Calculated properties

mBEEF run on Hf₆TiMnPd₄ in I4mm, tetragonal, shear strain of +4.5% between the [110] and [001] directions (remark: not the ground state; doubtful) finished: total magnetic moment per atom = 0.2 μB per atom
r2SCAN-L run on Nd₂CuO₄ in I4/mmm, tetragonal, at 4.5 gigapascals finished: total magnetic moment per atom = 0.8 μB per atom
GGA-PBEsol run on Li₂PbMnCl₆ in P-1, triclinic, 120° spin spiral finished: total magnetic moment per atom = 0.0 μB per atom
PBEsol+SOC run on MnFe₅Ga₄ in P4/mmm, tetragonal, shear strain of +3.38% between the [100] and [001] directions finished: total magnetic moment per atom = 0.4 μB per atom
rVV10 run on Mn₂CoS₂O₄ in Cm, monoclinic, uniaxial strain ∥ [010]: +1.6%, transverse dimensions constant finished: total magnetic moment per atom = 0.6 μB per atom
HSE run on MnFe4Co2Pt in I4/mmm finished: total magnetic moment per atom = 2.5 μB per atom
DFT-LDA run on Mn₃Pt in Pm-3m, cubic (remark: not the ground state) finished: total magnetic moment per atom = 0.2 μB per atom
DFT-LDA run on Heusler MnRu₂Sb finished: total magnetic moment per atom = 1.0 μB per atom
GGA-PBEsol run on Co₂Pd₂Pt₃ in Imm2, orthorhombic finished: total magnetic moment per atom = 0.8 μB per atom
vdW-DF-cx run on Co2Al in P63/mmc finished: total magnetic moment per atom = 0.6 μB per atom
BEEF-vdW run on Mn₂Mo₃Pt₂Ni₃ in P4/mmm, tetragonal, under biaxial strain of +1% in the (110) plane finished: total magnetic moment per atom = 0.8 μB per atom
r2SCAN+rVV10 run on TiCo₇ in P-6m2, hexagonal (remark: doubtful) finished: total magnetic moment per atom = 1.2 μB per atom
HSE run on MnRh₂WO₈ in Cmmm, orthorhombic finished: total magnetic moment per atom = 0.3 μB per atom
r2SCAN+SOC run on Fe₃Ge in Pm-3m, cubic finished: total magnetic moment per atom = 2.0 μB per atom [experiment: saturation moment per atom 1.65 μB (cubic)]
GGA-PBEsol run on DyNi2Pb in Fm-3m finished: total magnetic moment per atom = 1.3 μB per atom
LAK run on Sc₂Fe₂CSn₂ in C2/m, monoclinic, spin-polarized, FM finished: total magnetic moment per atom = 0.8 μB per atom
GGA-PBEsol run on Nb2Co8NiGa in P3m1 finished: total magnetic moment per atom = 0.3 μB per atom
HSE run on Mg3MnN2O in P4/mmm finished: total magnetic moment per atom = 0.6 μB per atom
r²SCAN run on MnFeGe2 in P4/mmm, P4/mmm order with 67% unlike pairs finished: total magnetic moment per atom = 0.9 μB per atom
HSE run on LaTiAl2O6 in P-3m1, on the lattice of LaLuAl2O6 finished: total magnetic moment per atom = 0.1 μB per atom
GGA-PBEsol run on LaMnPtGe₂ in I-4m2, tetragonal, under biaxial strain of -3% in the (001) plane finished: total magnetic moment per atom = 0.0 μB per atom
HSE06+D3(BJ) run on AgP₂VS₆ in P2/c, monoclinic finished: total magnetic moment per atom = 0.2 μB per atom
LAK run on MnFe₅Pt₂ in I4/mmm, tetragonal, in the unit cell of MnFe₅Co₂ finished: total magnetic moment per atom = 2.3 μB per atom
GGA-PBEsol run on CsCl-type MnPd, under biaxial strain of -2% in the (111) plane (remark: not the ground state) finished: total magnetic moment per atom = 2.2 μB per atom